Calculations on Li4CuNI2 (Immm) with DD-PBE0 yield a calculated band-gap energy of 2.96 eV.

Calculations on V6GeAs (Pm-3) with DFT (PBEsol) yield a calculated band-gap energy of 0.00 eV.

Calculations on TaNbV3Al (R3m) with DFT-LDA yield a calculated band-gap energy of 0.00 eV.

Calculations on LiSi2P3 (Imm2) with HSE06 hybrid DFT yield a calculated band-gap energy of 0.77 eV.

With HSE06 hybrid DFT, we obtain for Hf6SeS5 (P-62m) a calculated band-gap energy of 0.00 eV.

Calculations on Al3BN2P2 (P-4m2) ((001) plane strained biaxially by +1.6%) with HISS yield a calculated band-gap energy of 1.74 eV.

With HSEsol, we obtain for Hg2Be3S5 (R3m) a calculated band-gap energy of 1.89 eV.

With HSEsol, we obtain for HfZr2Ni3 (P4/mmm) a calculated band-gap energy of 0.00 eV.

With r2SCAN meta-GGA, we obtain for Ba3BeN2O (P4/mmm) a calculated band-gap energy of 0.77 eV.

With HSE06 hybrid DFT, we obtain for Mg2HgZn2O5 (R3m) a calculated band-gap energy of 1.25 eV.

With HSE06 hybrid DFT, we obtain for Cs2Pb2I4ClBr (Amm2) a calculated band-gap energy of 2.17 eV.

With rVV10, we obtain for TiClI3 (P6_3mc) (under 3 GPa) a calculated band-gap energy of 1.30 eV.

With HSE06 hybrid DFT, we obtain for Pt9AlGa2 (P-3m1) a calculated band-gap energy of 0.00 eV.

Calculations on perovskite BiInO3 (Pna2_1) ((010) plane strained biaxially by +0.5%) with HSE06 hybrid DFT yield a calculated band-gap energy of 4.23 eV.

With PBEsol+DMFT, we obtain for MoVTe4 (P-6m2) (uniaxially strained by -3% along [1-100]) a calculated band-gap energy of 0.00 eV.

With RS-DDH, we obtain for HfPtSi (F-43m) (under 2.5 GPa) a calculated band-gap energy of 1.60 eV.